First-principles data

r2SCAN run on YMnNi4 (space group Cmmm) finished: states at the Fermi level per eV per atom of its element (Y 4d) = 0.44, states at the Fermi level per eV per atom of its element (Mn 3d) = 0.31, states at the Fermi level per eV per atom of its element (Ni 3d) = 0.50
r2SCAN run on ScFe2Pt9 (space group P4/mmm) finished: states at the Fermi level per eV per atom of its element (Sc 3d) = 0.16, states at the Fermi level per eV per atom of its element (Fe 3d) = 0.29, states at the Fermi level per eV per atom of its element (Pt 5d) = 0.72
r2SCAN run on VRhPdAu (space group P4mm) finished: states at the Fermi level per eV per atom of its element (V 3d) = 1.10, states at the Fermi level per eV per atom of its element (Rh 4d) = 0.58, states at the Fermi level per eV per atom of its element (Pd 4d) = 0.30, states at the Fermi level per eV per atom of its element (Au 5d) = 0.17
r2SCAN run on Zr2NbZn6 (space group P6/mmm) finished: states at the Fermi level per eV per atom of its element (Zr 4d) = 1.79, states at the Fermi level per eV per atom of its element (Nb 4d) = 1.34, states at the Fermi level per eV per atom of its element (Zn 3d) = 0.024
r2SCAN+rVV10 run on CsCdBi (space group P4/nmm) finished: states at the Fermi level per eV per atom of its element (Cd 4d) = 0.006, states at the Fermi level per eV per atom of its element (Bi 6s) = 0.00, states at the Fermi level per eV per atom of its element (Bi 6p) = 0.25
r2SCAN run on γ-TiH (space group P4_2/mmc) finished: states at the Fermi level per eV per atom of its element (Ti 3d) = 0.82, states at the Fermi level per eV per atom of its element (H 1s) = 0.004
r2SCAN run on Sc2TiNi4Si4 (space group Immm) finished: states at the Fermi level per eV per atom of its element (Sc 3d) = 0.52, states at the Fermi level per eV per atom of its element (Ti 3d) = 1.20, states at the Fermi level per eV per atom of its element (Ni 3d) = 0.59, states at the Fermi level per eV per atom of its element (Si 3p) = 0.30
r2SCAN run on Ti2Ge (space group P4/nmm) finished: states at the Fermi level per eV per atom of its element (Ti 3d) = 0.90, states at the Fermi level per eV per atom of its element (Ge 4s) = 0.003, states at the Fermi level per eV per atom of its element (Ge 4p) = 0.082
r2SCAN run on YFeNi (space group Imma) finished: states at the Fermi level per eV per atom of its element (Y 4d) = 0.58, states at the Fermi level per eV per atom of its element (Fe 3d) = 0.81, states at the Fermi level per eV per atom of its element (Ni 3d) = 0.38
r2SCAN run on Ca3Ni2Ge2 (space group Pbcm) finished: states at the Fermi level per eV per atom of its element (Ca 3d) = 0.20, states at the Fermi level per eV per atom of its element (Ni 3d) = 0.44, states at the Fermi level per eV per atom of its element (Ge 4s) = 0.018, states at the Fermi level per eV per atom of its element (Ge 4p) = 0.38
r2SCAN+rVV10 run on BaSn2Bi2 (space group R-3m) finished: states at the Fermi level per eV per atom of its element (Ba 5d) = 0.008, states at the Fermi level per eV per atom of its element (Sn 5s) = 0.009, states at the Fermi level per eV per atom of its element (Sn 5p) = 0.023, states at the Fermi level per eV per atom of its element (Bi 6s) = 0.003, states at the Fermi level per eV per atom of its element (Bi 6p) = 0.023
r2SCAN run on Mo13Mn3 (space group Amm2) finished: states at the Fermi level per eV per atom of its element (Mo 4d) = 0.55, states at the Fermi level per eV per atom of its element (Mn 3d) = 0.69
r2SCAN run on Ti3ZnIn2 (space group P4/mmm) finished: states at the Fermi level per eV per atom of its element (Ti 3d) = 0.76, states at the Fermi level per eV per atom of its element (Zn 3d) = 0.012, states at the Fermi level per eV per atom of its element (In 5s) = 0.009, states at the Fermi level per eV per atom of its element (In 5p) = 0.10
r2SCAN run on Mg3Si2 (space group P4_32_12) finished: states at the Fermi level per eV per atom of its element (Si 3p) = 0.30
r2SCAN run on In13Bi3 (space group Amm2) finished: states at the Fermi level per eV per atom of its element (In 5s) = 0.11, states at the Fermi level per eV per atom of its element (In 5p) = 0.24, states at the Fermi level per eV per atom of its element (Bi 6s) = 0.037, states at the Fermi level per eV per atom of its element (Bi 6p) = 0.46
r2SCAN run on ordered MgIn0.8Ga0.2 (space group P4/mmm) finished: states at the Fermi level per eV per atom of its element (In 5s) = 0.098, states at the Fermi level per eV per atom of its element (In 5p) = 0.42, states at the Fermi level per eV per atom of its element (Ga 4s) = 0.11, states at the Fermi level per eV per atom of its element (Ga 4p) = 0.49
r2SCAN run on NiIrCu2 (space group P4mm) finished: states at the Fermi level per eV per atom of its element (Ni 3d) = 0.59, states at the Fermi level per eV per atom of its element (Ir 5d) = 0.84, states at the Fermi level per eV per atom of its element (Cu 3d) = 0.12
r2SCAN run on CaY2Ni4In2 (space group C2/m) finished: states at the Fermi level per eV per atom of its element (Ca 3d) = 0.22, states at the Fermi level per eV per atom of its element (Y 4d) = 0.64, states at the Fermi level per eV per atom of its element (Ni 3d) = 0.54, states at the Fermi level per eV per atom of its element (In 5s) = 0.035, states at the Fermi level per eV per atom of its element (In 5p) = 0.55
r2SCAN run on La2Ni5Al5 (space group Pm) finished: states at the Fermi level per eV per atom of its element (La 5d) = 0.81, states at the Fermi level per eV per atom of its element (La 4f) = 0.067, states at the Fermi level per eV per atom of its element (Ni 3d) = 0.59, states at the Fermi level per eV per atom of its element (Al 3p) = 0.39
r2SCAN run on La2Pt4Ga3Si (space group P-4m2) finished: states at the Fermi level per eV per atom of its element (La 5d) = 0.67, states at the Fermi level per eV per atom of its element (La 4f) = 0.073, states at the Fermi level per eV per atom of its element (Pt 5d) = 0.36, states at the Fermi level per eV per atom of its element (Ga 4s) = 0.055, states at the Fermi level per eV per atom of its element (Ga 4p) = 0.50, states at the Fermi level per eV per atom of its element (Si 3p) = 0.21
r2SCAN run on Y4FeAl (space group C2/m) finished: states at the Fermi level per eV per atom of its element (Y 4d) = 0.67, states at the Fermi level per eV per atom of its element (Fe 3d) = 0.64, states at the Fermi level per eV per atom of its element (Al 3p) = 0.26
r2SCAN run on V2FeCo2 (space group Cmc2_1) finished: states at the Fermi level per eV per atom of its element (V 3d) = 0.64, states at the Fermi level per eV per atom of its element (Fe 3d) = 0.48, states at the Fermi level per eV per atom of its element (Co 3d) = 0.45
r2SCAN run on Ba7Ag2Au2 (space group Imm2) finished: states at the Fermi level per eV per atom of its element (Ba 5d) = 0.95, states at the Fermi level per eV per atom of its element (Ag 4d) = 0.022, states at the Fermi level per eV per atom of its element (Au 5d) = 0.033
r2SCAN+rVV10 run on BiHfSe (space group C2/m) finished: states at the Fermi level per eV per atom of its element (Bi 6s) = 0.021, states at the Fermi level per eV per atom of its element (Bi 6p) = 0.26, states at the Fermi level per eV per atom of its element (Hf 5d) = 0.39, states at the Fermi level per eV per atom of its element (Se 4p) = 0.067